Calculated properties

interstitial H atom in the vicinity of the a-HfO2/a-Al2O3 interface, distance to interface 1 = 2.7 Å, in a-HfO2, CN(O) = 1 at q = +1, CN(Hf) = 2 at q = -1
functional: hybrid DFT (HSE06)
remark: one site in one model; the H stays a proton, with its electrons on the stack's own atoms
total spin moment in charge state 0: 1 μ_B
closest-neighbor bond length of the H atom, to O, charge state 0: 1.004 Å
IAO partial charge on H (charge state 0): 0.28 e
largest local magnetic moment by Hirshfeld analysis, on Hf, charge state 0: 0.26 μ_B

reaction Ru(Me-amd)2(CO)2* → Ru(CH3NC(CH3)NCH2)(Me-amd)(CO)2* + H* on Ru(10-15) precovered with 5.9 Si per nm², 1.69 nm² cell, Me-amd: N,N'-dimethylacetamidinate
functional: rev-vdW-DF2
remark: this method missed its lab check on clean surfaces' barriers
E_TS − E(gas-phase reactant): -1.77 eV

the transition state of the gas-phase ligand exchange Ni(Me-amd)2 + SiH2Cl2 → Ni(Me-amd)Cl + SiH2ClN(C(CH3)(NCH3))(CH3), singlet path; Me-amd: N,N'-dimethylacetamidinate
functional: ωB97X-D3(BJ)
remark: spin-contaminated
Si···N separation in the nascent bond: 1.78 Å
Mayer bond order between the bond-forming Si and N atoms: 0.87

amorphous Ga-Zn oxide (Ga:Zn = 5:1), Zn atom (neighbours O at 1.87, 1.98, 2.00 and 2.47 Å; nearest metal Zn at 2.87 Å; 3.32 Å from the defect) at an O vacancy (charge +2; the missing O was bonded to 3 Ga; nearest metals Ga at 2.3 Å, Ga at 2.3 Å, Ga at 2.9 Å, Ga at 3.0 Å and Zn at 3.3 Å)
functional: LAK on r2SCAN geometries
remark: such values missed their lab check; a learned potential made the glass; includes a lasting rearrangement of the glass
nuclear quadrupole coupling constant C_Q of ⁶⁷Zn: 42.9 MHz
asymmetry parameter η of the electric field gradient tensor: 0.61

zinc-blende InP in F-43m, C on P's site next to S on P's site, charge 0, atom: S with 4 In at 2.63 to 2.75 Å, part of the defect
functional: PBEsol ΔSCF on r2SCAN geometries
remark: such values missed their lab check, which had only other elements; one k-point can split like atoms by about 0.3 eV
S 2p core-level shift with respect to S_P in the +1 charge state: -0.31 eV

wurtzite gallium nitride in #186, Ca_Ga-Ca_Ga associate, charge -1, spin 1/2, about Cs symmetry, nucleus: Ga with 4 N at 1.93 to 1.95 Å, 4.66 Å from the atom with the most spin, mean of 2 alike
functional: hybrid DFT (HSE06)
⁶⁹Ga quadrupole coupling constant: -4.02 MHz
η_Q: 0.54
integrated spin magnetization in the atom's Voronoi volume: 0.002 electrons
local p-channel spin population (PAW-sphere projection): 0.003 electrons
integrated d spin density inside the atomic PAW sphere: 0.001 electrons

amorphous In-Ga-Zn oxide (In:Ga:Zn = 3:1:1), O atom (bonded to 3 In and 1 Zn; 3.81 Å from the defect) at interstitial H (charge -1; as a hydroxyl; nearest metals Zn at 2.3 Å, In at 2.5 Å, Zn at 2.5 Å, In at 2.7 Å and In at 3.0 Å)
functional: HSE06 on r2SCAN geometries
remark: such values missed their lab check; a learned potential made the glass; metals trap two of the electrons, and in HSE06 such forms are almost never as stable as charge +1
¹⁷O C_Q: 1.77 MHz

GaAs (001) (clean, c(4x4) alpha phase), reaction Si2H6(g) → SiH3* + SiH3* (dissociative adsorption; SiH3 goes to the Ga atom and SiH3 to the As atom) at the two atoms of one dimer (bare Ga and bare As), site: central dimer of a block, cell area: 1.28 nm²
functional: r2SCAN+rVV10
ΔZPE‡ (transition state minus adsorbed state): -0.01 eV
ZPE correction to the transition state energy, referenced to the separated reactants: 0.02 eV
ΔE_ZPE of adsorption, prior to reaction: 0.03 eV
ΔZPE of reaction (separated reactants → product): 0.02 eV

gas-phase reaction MoH2Cp2 + cyclo[CH2SiH2CH2SiH2] → MoH(CH2SiH2CH2SiH3)Cp2, second reactant: a molecular model of a carbosilane ring of two Si; surface modeled: a low-k organosilicate
functional: r2SCAN-D4//ωB97X-D3(BJ)
remark: not checked against measurements
enthalpy change of the reaction at 298 K: -18.5 kJ/mol

Rh atom inserted into amorphous SiBCN containing 8% H, ε_F = E_g/2, referenced to the VBM
functional: HSE06 on r2SCAN geometries
remark: not checked against measurements; the glass is a bond-switching model; no lower charge was tried; the guest binds to a flaw of the glass in some cells; charge or spin leaves the guest in some cells
stable charge state q: 1 e

gaseous VO(OMe)2, name: dimethoxooxovanadium
functional: binary-encounter-Bethe (BEB) theory on G0W0 levels//ωB97X-D3(BJ)
remark: not checked against measurements
Maxwell-averaged electron ionisation rate coefficient ⟨σv⟩ at T_e = 2 eV: 2.7e-16 m³/s
Maxwell-averaged electron ionisation rate coefficient ⟨σv⟩ at T_e = 3 eV: 2.4e-15 m³/s
Maxwell-averaged electron ionisation rate coefficient ⟨σv⟩ at T_e = 5 eV: 1.7e-14 m³/s
Maxwell-averaged electron ionisation rate coefficient ⟨σv⟩ at T_e = 10 eV: 9.2e-14 m³/s

BiSbTe3 in #10, point defect Ga_Sb, ordered alloy, chemical potentials referenced to the elemental phases
functional: r2SCAN+rVV10 with HSE06 band edges
remark: an unsure finite-size correction; not checked against measurements
E_form (E_F at midgap): -0.02 eV
ground-state defect charge for E_F − E_V = E_g/2: 0.00 e

3C-silicon carbide, point defect Au_Si, 3C polytype, charge +2, spin 1/2, about C3v symmetry, nucleus: Au with 4 C at 2.09 to 2.10 Å, part of the defect, 2.1 Å from the atom with the most spin
functional: r2SCAN on HSE06 geometries
integrated spin magnetization in the atom's Voronoi volume: 0.179 electrons

the reaction NiCl2* + SiCl3* → NiCl* + SiCl4* on Ni/Si-terminated NiSi(010) (axes b < a < c)
functional: harmonic transition-state theory on r2SCAN+rVV10//rev-vdW-DF2
remark: the same calculation in rev-vdW-DF2 missed its lab check on barriers
log10 of the forward rate coefficient in s⁻¹ per surface site at 200 °C, for unit coverages of the reactants: 4.1
log10 of the forward rate coefficient in s⁻¹ per surface site at 300 °C, for unit coverages of the reactants: 5.7
log10 of the forward rate coefficient in s⁻¹ per surface site at 400 °C, for unit coverages of the reactants: 6.9
log10 of the backward rate constant in site⁻¹ s⁻¹ at 300 °C and unit coverages: 13.1

(2×1)-reconstructed Ge(100) surface with each dimer capped by one SH and one H and all SH on the same side of the row, those unreacted S-H bonds that were held in place (2 per cell) around the step S-H* + SiMe3(NMe2) → S-SiMe3* + HNMe2, supercell cross-section 1.3 nm²
functional: finite-field PBEsol
remark: not checked against measurements; each bond is taken as a local mode
total IR absorption intensity of these bonds' stretches in the step's initial state (E-field along the surface normal): 0.0 km/mol

amorphous InZnO_x (In/Zn = 1/3), Zn atom (bonded to 4 O; to 5 O without the defect; 3.85 Å from the defect) at an O vacancy (charge +2; the missing O was bonded to 4 Zn; nearest metals Zn at 1.5 Å, Zn at 1.9 Å, Zn at 2.8 Å, Zn at 2.9 Å and Zn at 3.0 Å)
functional: DFT (r2SCAN)
remark: such values missed their lab check; a learned potential made the glass; includes a lasting rearrangement of the glass
nuclear quadrupole coupling constant C_Q of ⁶⁷Zn: -22.5 MHz
asymmetry parameter η of the electric field gradient tensor: 0.52